First-principles data

When the point defect B_Hf in monoclinic HfO2 [P21/c, monoclinic] (ground-state configuration in each charge state) is calculated with hybrid DFT (HSE06) (remark: the supercell may bias an open shell's anisotropy; not checked against measurements), the change in formation energy at a hydrostatic volume change of -1.5% (charge 0) is 42 meV, the change in formation energy at a hydrostatic volume change of +1.5% (charge 0) is -45 meV, the change in formation energy at -2% biaxial strain in the (001) plane (charge 0) is -81 meV, the change in formation energy at +2% biaxial strain in the (001) plane (charge 0) is -58 meV, the change in formation energy at -1% strain under uniaxial stress along [100] (charge 0) is 19 meV and the change in formation energy at +1% strain under uniaxial stress along [100] (charge 0) is -26 meV.

When Ir on Si's site in diamond cubic Si [Fd-3m] (in its lowest form at each charge) is calculated with hybrid DFT (HSE06), the change in formation energy at a hydrostatic volume change of -1.5% (charge +1, Fermi level at the valence band top) is -23 meV, the change in formation energy at a hydrostatic volume change of +1.5% (charge +1, Fermi level at the valence band top) is 24 meV, the change in formation energy at -2% biaxial strain in the (001) plane in the most favourable orientation (charge +1, Fermi level at the valence band top) is 41 meV, the change in formation energy at +2% biaxial strain in the (001) plane in the most favourable orientation (charge +1, Fermi level at the valence band top) is 195 meV, the change in formation energy at -1% strain under uniaxial stress along [110] in the most favourable orientation (charge +1, Fermi level at the valence band top) is 63 meV and the change in formation energy at +1% strain under uniaxial stress along [110] in the most favourable orientation (charge +1, Fermi level at the valence band top) is 47 meV.

We ran hybrid DFT (HSE06) on the point defect C_i in AlN (ground-state configuration in each charge state) (remark: the spin is unsure; not checked against measurements) and found that its change in formation energy at a hydrostatic volume change of -1.5% (charge 0) is 262 meV, its change in formation energy at a hydrostatic volume change of +1.5% (charge 0) is -257 meV, its change in formation energy at -2% biaxial strain in the (001) plane (charge 0) is 395 meV, its change in formation energy at +2% biaxial strain in the (001) plane (charge 0) is -540 meV, its change in formation energy at -1% strain under uniaxial stress along [100] in the most favourable orientation (charge 0) is 53 meV and its change in formation energy at +1% strain under uniaxial stress along [100] in the most favourable orientation (charge 0) is -108 meV.

We ran hybrid DFT (HSE06) on Re on C's site in C [Fd-3m] (in its lowest form at each charge) and found that its change in formation energy at a hydrostatic volume change of -1.5% (charge +1, Fermi level at the valence band top) is 640 meV, its change in formation energy at a hydrostatic volume change of +1.5% (charge +1, Fermi level at the valence band top) is -622 meV, its change in formation energy at -2% biaxial strain in the (001) plane in the most favourable orientation (charge +1, Fermi level at the valence band top) is 1639 meV, its change in formation energy at +2% biaxial strain in the (001) plane in the most favourable orientation (charge +1, Fermi level at the valence band top) is -1208 meV, its change in formation energy at -1% strain under uniaxial stress along [110] in the most favourable orientation (charge +1, Fermi level at the valence band top) is 415 meV and its change in formation energy at +1% strain under uniaxial stress along [110] in the most favourable orientation (charge +1, Fermi level at the valence band top) is -306 meV.

We ran hybrid DFT (HSE06) on the point defect Ir_Si in 3C-SiC (ground-state configuration in each charge state) (remark: not checked against measurements) and found that its change in formation energy at a hydrostatic volume change of -1.5% (charge +1, Fermi level at the valence band top) is 118 meV, its change in formation energy at a hydrostatic volume change of +1.5% (charge +1, Fermi level at the valence band top) is -112 meV, its change in formation energy at -2% biaxial strain in the (001) plane in the most favourable orientation (charge +1, Fermi level at the valence band top) is 290 meV, its change in formation energy at +2% biaxial strain in the (001) plane in the most favourable orientation (charge +1, Fermi level at the valence band top) is -49 meV, its change in formation energy at -1% strain under uniaxial stress along [110] in the most favourable orientation (charge +1, Fermi level at the valence band top) is 122 meV and its change in formation energy at +1% strain under uniaxial stress along [110] in the most favourable orientation (charge +1, Fermi level at the valence band top) is -14 meV.

When the point defect Sn_Mg in MgO (ground-state configuration in each charge state) is calculated with hybrid DFT (HSE06) (remark: not checked against measurements), the change in formation energy at a hydrostatic volume change of -1.5% (charge +2, Fermi level at the valence band top) is 133 meV, the change in formation energy at a hydrostatic volume change of +1.5% (charge +2, Fermi level at the valence band top) is -127 meV, the change in formation energy at -2% biaxial strain in the (001) plane (charge +2, Fermi level at the valence band top) is 353 meV, the change in formation energy at +2% biaxial strain in the (001) plane (charge +2, Fermi level at the valence band top) is -171 meV, the change in formation energy at -1% strain under uniaxial stress along [110] (charge +2, Fermi level at the valence band top) is 122 meV and the change in formation energy at +1% strain under uniaxial stress along [110] (charge +2, Fermi level at the valence band top) is 35 meV.

We ran hybrid DFT (HSE06) on the point defect H_i in monoclinic ZrO2 [P21/c, monoclinic] (ground-state configuration in each charge state) (remark: not checked against measurements) and found that its change in formation energy at a hydrostatic volume change of -1.5% (charge +1, Fermi level at the valence band top) is 2 meV, its change in formation energy at a hydrostatic volume change of +1.5% (charge +1, Fermi level at the valence band top) is -30 meV, its change in formation energy at -2% biaxial strain in the (001) plane (charge +1, Fermi level at the valence band top) is 38 meV, its change in formation energy at +2% biaxial strain in the (001) plane (charge +1, Fermi level at the valence band top) is -65 meV, its change in formation energy at -1% strain under uniaxial stress along [100] (charge +1, Fermi level at the valence band top) is -24 meV and its change in formation energy at +1% strain under uniaxial stress along [100] (charge +1, Fermi level at the valence band top) is 16 meV.

When the point defect Bi_Si in alpha-quartz SiO2 [P3221, trigonal] (ground-state configuration in each charge state) is calculated with hybrid DFT (HSE06) (remark: the supercell may bias an open shell's anisotropy; not checked against measurements), the change in formation energy at a hydrostatic volume change of -1.5% (charge 0) is 65 meV, the change in formation energy at a hydrostatic volume change of +1.5% (charge 0) is -60 meV, the change in formation energy at -2% biaxial strain in the (001) plane (charge 0) is 135 meV, the change in formation energy at -1% strain under uniaxial stress along [100] in the most favourable orientation (charge 0) is -8 meV and the change in formation energy at +1% strain under uniaxial stress along [100] in the most favourable orientation (charge 0) is -64 meV.

When the point defect Sc_Hf in ordered Hf0.5Zr0.5O2 [Pc, monoclinic] (ordered phase of the alloy, minimum-energy defect configuration at each q) is calculated with hybrid DFT (HSE06) (remark: not checked against measurements), the change in formation energy at a hydrostatic volume change of -1.5% (charge -1, Fermi level at the valence band top) is 17 meV, the change in formation energy at a hydrostatic volume change of +1.5% (charge -1, Fermi level at the valence band top) is -16 meV, the change in formation energy at -2% biaxial strain in the (001) plane (charge -1, Fermi level at the valence band top) is -14 meV, the change in formation energy at +2% biaxial strain in the (001) plane (charge -1, Fermi level at the valence band top) is -7 meV, the change in formation energy at -1% strain under uniaxial stress along [100] (charge -1, Fermi level at the valence band top) is -25 meV and the change in formation energy at +1% strain under uniaxial stress along [100] (charge -1, Fermi level at the valence band top) is 22 meV.